CH3C(CH2)OH(ads) → CH3C(CH)OH(ads) + H(ads) on the Rh(111) surface | RPBE//rev-vdW-DF2 | energy barrier for the surface reaction from the adsorbed initial state: 0.46 eV | TS energy vs. gas-phase reactant: 0.36 eV
reaction MoO(acac)2(OH)* → MoO(acac)2* + OH* on Mo(110), acac: acetylacetonate | r²SCAN+rVV10//rev-vdW-DF2 (remark: the same calculation in rev-vdW-DF2 missed its lab check) | energy barrier for the surface reaction from the adsorbed initial state: 0.82 eV
the reaction CHCH2CHC* → CCH2CHC* + H* on Ir(211) | optB88-vdW//rev-vdW-DF2 (remark: the same calculation in rev-vdW-DF2 missed its lab check) | energy barrier for the surface reaction from the adsorbed initial state: 0.38 eV
the reaction SiO* → O* + Si* on Ni-terminated δ-Ni2Si(100) (axes b < a < c) | r²SCAN+rVV10//rev-vdW-DF2 (remark: the same calculation in rev-vdW-DF2 missed its lab check) | energy barrier for the surface reaction from the adsorbed initial state: 0.75 eV | TS energy vs. gas-phase reactant: -2.17 eV
reaction CpH* → (Cp)* + H* on Al-terminated γ-TiAl(110) | rev-vdW-DF2 (remark: this method missed its lab check) | energy barrier for the surface reaction from the adsorbed initial state: 0.67 eV | TS energy vs. gas-phase reactant: 0.02 eV
reaction Al(dmap)I* → AlI* + dmap* on Al/Ni-terminated NiAl(110), dmap: 1-dimethylamino-2-propoxide | RPBE//rev-vdW-DF2 | energy barrier for the surface reaction from the adsorbed initial state: 1.72 eV
elementary step *Ru(tmm)(CO)3 → *Ru(CO)3 + *tmm over Ru(0001), tmm: trimethylenemethane | RPBE//rev-vdW-DF2 (remark: DFT didn't follow the whole path) | energy barrier for the surface reaction from the adsorbed initial state: 0.68 eV | TS energy vs. gas-phase reactant: -0.39 eV
the reaction SiCl(CH3)3* → Si(CH3)3* + Cl* on Co(0001) | r²SCAN+rVV10//rev-vdW-DF2 (remark: the same calculation in rev-vdW-DF2 missed its lab check) | energy barrier for the surface reaction from the adsorbed initial state: 0.52 eV | TS energy vs. gas-phase reactant: -0.13 eV
elementary step Al(N(CH3)2)2Cl* → Al(N(CH3)2)2* + Cl* on the Al termination of θ-CuAl2(001) | r²SCAN+rVV10//rev-vdW-DF2 (remark: the same calculation in rev-vdW-DF2 missed its lab check) | energy barrier for the surface reaction from the adsorbed initial state: 1.11 eV | TS energy vs. gas-phase reactant: -1.94 eV
CH3NC(CH3)NCHO(ads) → CH3NC(CH3)NCO(ads) + H(ads) on the Cu(111) surface | RPBE//rev-vdW-DF2 | energy barrier for the surface reaction from the adsorbed initial state: 1.33 eV
CH3C(CH2)CH3* → CH3C(CH)CH3* + H* on the Si-terminated TaSi2(10-12) surface | RPBE//rev-vdW-DF2 (remark: the reactant is unbound in this method, so this means little) | energy barrier for the surface reaction from the adsorbed initial state: 0.74 eV
reaction Ti(N(CH3)2)2Cl* → Ti(N(CH3)2)2* + Cl* on N/Ti-terminated TiN(100) | optB88-vdW//rev-vdW-DF2 (remark: the same calculation in rev-vdW-DF2 missed its lab check) | energy barrier for the surface reaction from the adsorbed initial state: 0.98 eV
scission of surface-bound SiH3OH into surface-bound SiH3 and OH on W(110) | optB88-vdW//rev-vdW-DF2 (remark: the same calculation in rev-vdW-DF2 missed its lab check; it probably has a faster way to split) | energy barrier for the surface reaction from the adsorbed initial state: 0.51 eV | TS energy vs. gas-phase reactant: -2.09 eV
CH3NCH2(ads) → CH2NCH2(ads) + H(ads) on Si-terminated tetragonal MoSi2(112) | optB88-vdW//rev-vdW-DF2 (remark: the same calculation in rev-vdW-DF2 missed its lab check) | energy barrier for the surface reaction from the adsorbed initial state: 0.73 eV | TS energy vs. gas-phase reactant: -0.93 eV
the reaction SiCl4* → SiCl3* + Cl* on Ni/Si-terminated NiSi(010) (axes b < a < c) | r²SCAN+rVV10//rev-vdW-DF2 (remark: the same calculation in rev-vdW-DF2 missed its lab check) | energy barrier for the surface reaction from the adsorbed initial state: 0.51 eV | TS energy vs. gas-phase reactant: 0.05 eV
COH* dissociation to OH* + C* on MnP-type RhSi(011) (Si termination, b < a < c setting) | rev-vdW-DF2 (remark: this method missed its lab check) | energy barrier for the surface reaction from the adsorbed initial state: 0.91 eV
the reaction Ta(NH2)Cl5* → TaCl5* + NH2* on N-terminated ε-TaN(10-11) | r²SCAN+rVV10//rev-vdW-DF2 (remark: the same calculation in rev-vdW-DF2 missed its lab check; further bonds break past the saddle) | energy barrier for the surface reaction from the adsorbed initial state: 0.48 eV
Ir(PF3)2* → Ir(PF3)* + PF3* on Si-terminated IrSi(011) (b < a < c) | RPBE//rev-vdW-DF2 | energy barrier for the surface reaction from the adsorbed initial state: 1.03 eV
reaction Al(Cp)* → Al* + (Cp)* on Al-terminated RuAl(100) | rev-vdW-DF2 (remark: this method missed its lab check; DFT didn't follow the whole path) | energy barrier for the surface reaction from the adsorbed initial state: 0.29 eV | TS energy vs. gas-phase reactant: -0.60 eV
reaction AlH(EtCp)* → Al(EtCp)* + H* on Al/Co-terminated CoAl(110) | optB88-vdW//rev-vdW-DF2 (remark: the same calculation in rev-vdW-DF2 missed its lab check) | energy barrier for the surface reaction from the adsorbed initial state: 0.03 eV
reaction CH2OH* → CH2* + OH* on Si/Ti-terminated C54-TiSi2(131) (axes a < b < c) | optB88-vdW//rev-vdW-DF2 (remark: the same calculation in rev-vdW-DF2 missed its lab check) | energy barrier for the surface reaction from the adsorbed initial state: 0.40 eV
the reaction cyclo[CH(SiI2)CHCHCHCH]* → (Cp)* + SiI2* on Si-terminated TiSi(210) (axes b < c < a) | r²SCAN+rVV10//rev-vdW-DF2 (remark: the same calculation in rev-vdW-DF2 missed its lab check; close to its periodic image, so may depend on the cell's size; the saddle is mainly another motion than the bond's breaking; further bonds break past the saddle) | energy barrier for the surface reaction from the adsorbed initial state: 0.28 eV
reaction Al(CH3CH(CH2)CH3)(CH3CH(CH3)O)* → Al(CH3CH(CH2)CH3)* + CH3CH(CH3)O* on Al-terminated Al3Ti(110) | r²SCAN+rVV10//rev-vdW-DF2 (remark: the same calculation in rev-vdW-DF2 missed its lab check; the saddle has no imaginary mode on a rigid slab) | energy barrier for the surface reaction from the adsorbed initial state: 0.80 eV
CH3* → CH2* + H* on Hf/N-terminated HfN(100) | RPBE//rev-vdW-DF2 (remark: the program warned about an electronic state) | energy barrier for the surface reaction from the adsorbed initial state: 1.69 eV
decomposition of adsorbed Al(Me-amd)I to adsorbed AlI and adsorbed Me-amd on RhAl(110) terminated by both Al and Rh, Me-amd: N,N'-dimethylacetamidinate | r²SCAN+rVV10//rev-vdW-DF2 (remark: the same calculation in rev-vdW-DF2 missed its lab check; a pose with a barely broken bond is lower; DFT didn't follow the whole path) | energy barrier for the surface reaction from the adsorbed initial state: 0.70 eV
decomposition of adsorbed SiI3N(C(CH3)(NCH(CH3)2))(CH(CH3)2) to adsorbed N,N'-diisopropylacetamidinate and adsorbed SiI3 on the silicon-terminated (111) surface of CoSi2, iPr-amd: N,N'-diisopropylacetamidinate | optB88-vdW//rev-vdW-DF2 (remark: the same calculation in rev-vdW-DF2 missed its lab check; a lower, chelated state may have been missed) | energy barrier for the surface reaction from the adsorbed initial state: 2.03 eV
reaction Mo(CH3C(CH2)(CH3)N)((CH3)3CN)* → Mo((CH3)3CN)* + CH3C(CH2)(CH3)N* on Mo/N-terminated β-Mo2N(001) | optB88-vdW//rev-vdW-DF2 (remark: the same calculation in rev-vdW-DF2 missed its lab check; the program warned about an electronic state) | energy barrier for the surface reaction from the adsorbed initial state: 1.55 eV